Computed values

We ran r2SCAN molecular dynamics on the recoil ejection of Br from the surface of (110) surface of copper, initially bare, with 11.2 bromine atoms added per square nanometer (0.72 nm² slab at 0 K, outermost Br with 2 bonds to substrate Cu, launched at 4.446 eV along the outward normal, single run) and found that its site-projected magnetic moment of the Br (atomic spheres) at 16.46 fs is 0.00 μ_B, its site-projected magnetic moment of the Br (atomic spheres) at 35.04 fs is 0.00 μ_B, its site-projected magnetic moment of the Br (atomic spheres) at 56.96 fs is 0.00 μ_B, its site-projected magnetic moment of the Br (atomic spheres) at 78.82 fs is 0.00 μ_B, its site-projected magnetic moment of the Br (atomic spheres) at 110.67 fs is 0.30 μ_B and its site-projected magnetic moment of the Br (atomic spheres) at 152.52 fs is 0.40 μ_B.
We ran LC-ωPBE-D3(BJ)/SMD//B3LYP-D4 on the aqueous cleavage of the Ta-O bond of TaO(OH)2-OTaO(OH)2 (a cluster model of Ta2O5) by F⁻ (2 further explicit waters, etchant at 1 mol/L, a path on which the metal first binds the new group) (remark: this method missed its lab check; the change with temperature is unreliable; rough, as its top isn't a saddle; the metal has fewer neighbors than in many solids, so may react far more easily than its film; the metal may hold too few waters; ωB97M-V's barriers on metals are below measured ones; forms with a further bridge, which can be much lower, were left out) and found that its log10(k_Eyring/s⁻¹) per bond at 80 °C with 1 mol/L etchant is 6.9.
We ran transition-state theory on r2SCAN+rVV10 on one H2O molecule in non-crystalline Si2N2O (at one cell's bottleneck, in a ring of 6 Si, 4 N and 2 O atoms, centred 1.89 Å from the nearest atom of the undisturbed glass, closest contact H to O 1.29 Å) (remark: not checked against measurements; a learned potential made the glass; may hold only below about 10^2 Pa; for the intact gas, which may also react with the glass; uncertain by an order of magnitude or more; a real film may be far more permeable) and found that its log10(P in mol/m/s/Pa) for the given cell, dilute-gas regime, 25 °C is -64.3.
We ran rev-vdW-DF2 on inward diffusion of O at the Pd(100) surface (1.6 O atoms/nm², from its most stable site up to 2.15 Å deep to that 2.15 to 4.3 Å deep) (remark: not checked against measurements; not the effective barrier, as the route passes a lower minimum that would trap the atom) and found that its ETS − EIS without zero-point energy is 1.39 eV.
We ran r2SCAN on HSE06 geometries on a complex of substitutional Al on the Hf site and substitutional Ta on the Hf site in monoclinic HfO2 (space group P2_1/c, No. 14) (charge -1, spin 1/2, about C1 symmetry, nucleus: O with 1 Al at 2.10 Å, 2 Hf at 2.15 to 2.36 Å and 1 Ta at 2.23 Å, 2.23 Å from the atom with the most spin) (remark: in a test radical the isotropic part was over 25% off the all-electron value) and found that its Fermi contact hyperfine coupling a_iso of ¹⁷O is -3.19 MHz and its ¹⁷O dipolar hyperfine coupling T (A∥ = a_iso + 2T) is -3.34 MHz.
We ran r²SCAN on a complex of substitutional Ga on the Al site and interstitial H in AlN (charge -1, Cs symmetry, local vibrational mode: the highest of 3) and found that its H→D isotope shift of the defect's harmonic vibrational frequency is -479.5 cm-1 and its harmonic isotopic frequency ratio ω_H/ωD (D substituted for the H atom of the defect) is 1.391.
When the band of the symmetric C-H stretch of CH3 bonded to C (one mode per cell) at the reacting site after the step EtSH → SEt* + H* (EtSH dissociates at a bond to H) on pristine W(110) (1.1 nm² supercell) is calculated with rev-vdW-DF2 (remark: such values missed their lab check in r2SCAN+rVV10; the product may have lower forms), the harmonic wavenumber is 2931 cm-1.
When substitutional H on the P site in tetragonal InAlP2 (space group P-4m2, No. 115) (μi = μi(pure element) for every species) is calculated with r2SCAN with HSE06 band edges (remark: not checked against measurements), the defect formation energy at mid-gap is 2.97 eV and the stable charge state q at midgap EF is 0.00 e.
When an AlCl3 adsorbate on Al-terminated RuAl(100) bearing 16.7 O atoms nm⁻² (1.07 nm² surface supercell) is calculated with RPBE//rev-vdW-DF2 (remark: the same calculation in rev-vdW-DF2 missed its lab check on clean surfaces; the surface itself rearranges; the layer rearranges into a lower form than its reference; it may split as it lands; the layer has a lower arrangement that the search missed), the surface binding energy of the adsorbate, Eb (negative if bound) is -1.92 eV.
We ran r²SCAN on interstitial oxygen near the interface between amorphous HfO2 and the underlying amorphous InGa3Zn2O8 (located 0.1 Å inside the amorphous HfO2 layer from interface 2, coordinated by 1 In + 2 O at charge +2 and by 2 Ga + 1 In + 1 Zn at charge -2) (remark: one site in one model; a metastable level in HSE06; the glass itself may hold the carrier; the defect moves or rebonds away from this site; the same calculation in HSE06 missed its lab check) and found that its E(-1/-2) − EV, with EV of amorphous InGa3Zn2O8 is 0.85 eV.
When SnS-structured monolayer SiSe (PE phase, fully optimized cell) is calculated with DFT-LDA (remark: not checked against measurements; the gap closes away from the polar form, so it's sensitive to the k-mesh; the gap closes, so it's sensitive to the k-mesh), the energy difference ΔE relative to the polar phase is 36.90 meV per 4-atom cell.
We ran HSE06-D3(BJ)//r2SCAN+rVV10 on the reaction Zr* + 4 F* + HNMe2(g) → Zr vacancy + ZrF3(NMe2)(g) + HF(g) at a top Zr atom (originally bonded to 6 F; already out on the surface, 6.4 Å from its lattice site) on fluorinated m-ZrO2(-111) with 18.0 F/nm² (1.33 nm² supercell with the surface rebuilt) (remark: r2SCAN+rVV10 missed its lab check on which materials etch; the surface has many rebuilt forms, and lower ones may exist; the surface is metastable, as it has a lower form) and found that its overall reaction energy per atom removed is 3.52 eV.